First-principles data

Calculations on Ga$_{2}$Si$_{2}$O$_{7}$ in Fdd2 with r²SCAN yield a magnetic moment of 0.00 μB per atom.